Calculated properties

DFT-PBE run on In6TeS5, sheet finished: average nearest-neighbour interatomic distance = 2.577 Å, z_max − z_min of the atomic positions = 5.544 Å, lattice parameter along the a axis = 6.888 Å, average nearest-neighbor distance around Te (CN = 3) = 2.835 Å, average nearest-neighbor distance around S (CN = 3) = 2.555 Å
DFT-PBE run on (110)-oriented half-Heusler NiTiSi surface, 9.9 Å film finished: average nearest-neighbour interatomic distance = 2.353 Å, slab thickness between the outermost nuclei = 7.873 Å, minimum interatomic distance = 2.312 Å
DFT-PBE run on (010)-oriented NiCoGe2 surface [Pmn2_1, orthorhombic], 10.7 Å film finished: average nearest-neighbour interatomic distance = 2.362 Å, slab thickness between the outermost nuclei = 9.890 Å, minimum interatomic distance = 2.350 Å
DFT-PBEsol run on Fe3Co3NiPd2 [P31m], (10-10) surface, 15.4 Å film finished: average nearest-neighbour interatomic distance = 2.417 Å, slab thickness between the outermost nuclei = 14.36 Å, minimum interatomic distance = 2.303 Å
DFT-PBE run on (11-20)-oriented ferroelectric NbLiO3 surface, 10.4 Å film finished: average nearest-neighbour interatomic distance = 1.884 Å, slab thickness between the outermost nuclei = 9.797 Å, minimum interatomic distance = 1.777 Å
DFT-PBE run on (010)-oriented ordered Zr0.5Ti0.5S2 surface [P2_1/m, monoclinic], 5.6 Å film finished: average nearest-neighbour interatomic distance = 2.349 Å, slab thickness between the outermost nuclei = 6.493 Å, minimum interatomic distance = 2.214 Å
DFT-PBE run on (10-10)-oriented L11 CuPt surface [R-3m, rhombohedral], 3.9 Å film finished: average nearest-neighbour interatomic distance = 2.565 Å, slab thickness between the outermost nuclei = 2.528 Å, minimum interatomic distance = 2.548 Å
DFT-PBEsol run on (11-20)-oriented AlAuNi2Sb2 surface [R3m, rhombohedral], 8.3 Å film finished: average nearest-neighbour interatomic distance = 2.487 Å, slab thickness between the outermost nuclei = 6.518 Å, minimum interatomic distance = 2.367 Å
DFT-PBE run on (100)-oriented MoW2Si6 surface [C2/m, monoclinic], 11.8 Å film finished: average nearest-neighbour interatomic distance = 2.573 Å, slab thickness between the outermost nuclei = 10.35 Å, minimum interatomic distance = 2.533 Å
DFT-PBE run on (100)-oriented ordered Zr0.5Ti0.5O2 surface [I-4m2, tetragonal], 3.9 Å film finished: average nearest-neighbour interatomic distance = 1.912 Å, slab thickness between the outermost nuclei = 3.254 Å, minimum interatomic distance = 1.794 Å
DFT-PBEsol run on (001)-oriented Mo2W surface [Fmmm, orthorhombic], 13.3 Å film finished: average nearest-neighbour interatomic distance = 2.664 Å, slab thickness between the outermost nuclei = 10.91 Å, minimum interatomic distance = 2.641 Å
DFT-PBEsol run on (100)-oriented PtRu3 surface [Imm2, orthorhombic], 8.1 Å film finished: average nearest-neighbour interatomic distance = 2.577 Å, slab thickness between the outermost nuclei = 6.805 Å, minimum interatomic distance = 2.541 Å
DFT-PBE run on (11-20)-oriented CdGeN2 surface [R3m, rhombohedral], 5.0 Å film finished: average nearest-neighbour interatomic distance = 1.905 Å, slab thickness between the outermost nuclei = 4.011 Å, minimum interatomic distance = 1.759 Å
PBE+D3(BJ) run on ordered HfSe0.75S1.25 [Cm, monoclinic], two-dimensional structure, 2 layers finished: average nearest-neighbour interatomic distance = 2.572 Å, z_max − z_min of the atomic positions = 9.213 Å, average layer-to-layer distance = 5.942 Å
PBE+D3(BJ) run on CuSe [P4/nmm, tetragonal], two-dimensional structure, 3 layers finished: average nearest-neighbour interatomic distance = 2.426 Å, z_max − z_min of the atomic positions = 13.73 Å, average layer-to-layer distance = 5.284 Å
DFT-PBE run on (110)-oriented body-centered cubic W surface, 9.0 Å film finished: average nearest-neighbour interatomic distance = 2.695 Å, slab thickness between the outermost nuclei = 6.609 Å, minimum interatomic distance = 2.695 Å